Formula & Space group & System & Functional & Remark & EA [eV] \\
\hline
GaIn5TeSe5 & - & 2D sheet & r2SCAN meta-GGA & doubtful & 4.21 \\
UBi2O6 & P-3m1 & (11-20) surface, 7.7 Å film & HSE06 hybrid DFT & - & 2.99 \\
AgCs2Cl7(010) surface & I4/mmm, #139 & 3.8 Å thick layer & HSE06 hybrid DFT & - & 5.64 \\
MnBr2 & P63mc, #186 & 2D sheet, 1-layer slab & rev-vdW-DF2 & - & 4.75 \\
Ag2GeSSe2(100) surface & Cmc21, #36 & 18.2 Å thick layer & GGA-PBEsol & - & 4.81 \\
AgRbO2(100) surface & Cmcm, #63 & 4.6 Å thick layer & DFT-LDA & - & 2.64 \\
CaAg4P2 & P42/mnm & (001) surface, 4.1 Å film & v2-sregTM & - & 3.94 \\
Mn2GeI6 & - & neutral V_Mn in a sheet, supercell size: 36 atoms & HSE06 hybrid DFT & not the ground state & 6.12 \\
ordered In0.5Al0.5As(11-20) surface & P3m1, #156 & 8.3 Å thick layer & r2SCAN meta-GGA & - & 3.72 \\
UCaBa2O6(010) surface & P21/c, #14 & 12.2 Å thick layer & GGA-PBEsol & - & 3.31 \\
CuRbTe3(001) surface & C2/c, #15 & 3.8 Å thick layer & r2SCAN meta-GGA & - & 4.00 \\
PbClI(100) surface & P4/nmm, #129 & 9.5 Å thick layer & r2SCAN meta-GGA & - & 3.81 \\
ordered Ga0.5Al0.5P0.5Sb0.5(010) surface & Cm, #8 & 4.1 Å thick layer & HSE06 hybrid DFT & - & 3.53 \\
BiSb3Te6 & P21/m & (010) surface, 8.5 Å film & rMS-RPBEl & - & 4.13 \\
ordered Ga0.6Al0.4Sb(100) surface & C2, #5 & 14.5 Å thick layer & SOGGA & - & 4.30 \\
HfS2(001) surface & Fd-3m, #227 & 5.1 Å thick layer & GGA-PBEsol & - & 4.56 \\
RuK2Cl4Br2(101) surface & I4/mmm, #139 & 11.4 Å thick layer & HSE06 hybrid DFT & - & 5.20 \\
SrCuSF & P4/nmm & (100) surface, 13.6 Å film & r2SCAN meta-GGA & - & 1.73 \\
KTlAu2Te2 & P-3m1 & (11-20) surface, 9.3 Å film & HSE06 hybrid DFT & - & 2.72 \\
LaH2Cl & R-3m, #166 & 2D sheet, N = 3 layers & PBEsol+D3 & - & 3.81 \\
LuRbO2(11-20) surface & P63/mmc, #194 & 8.5 Å thick layer & HSE06 hybrid DFT & - & 0.81 \\
ordered GaP0.5As0.5(110) surface & Pca21, #29 & 9.6 Å thick layer & PBEsol+SOC & - & 4.27 \\
PbF3 & - & (001)-cut slab, thickness of about 9 Å, with substitution of the outermost F by Br & DFT-LDA & - & 5.74 \\
PdAg2F4 & - & (010)-cut slab, thickness t ≈ 9 Å (ordered-cell indices), Br substitution at the outermost F sites & DFT-LDA & - & 4.92 \\
HfKO3(001) surface & C2/c, #15 & 8.3 Å thick layer & r2SCAN meta-GGA & - & 1.98 \\
Cd2BaCs2Se4(010) surface & C2/m, #12 & 8.9 Å thick layer & HISS+SOC & - & 2.48 \\
InSbSe3 & Cmc21 & sheet, 1 layer & SCAN & - & 4.70 \\
YAl3O6 & C2/c & (001) surface, 10.2 Å film & HSE06 hybrid DFT & - & 1.93 \\
ZnTiO3 & Cmc21 & (010) surface, 6.8 Å film & HSE06 hybrid DFT & - & 3.26 \\
Pt4HfS4Se6 & Cm, #8 & 2D sheet, 1-layer slab & optB88-vdW & - & 4.70 \\
AsS2 & - & sheet & HISS & - & 3.40 \\
Cd4HgS4Te & Cm & (010) surface, 8.4 Å film & GGA-PBEsol & - & 4.29 \\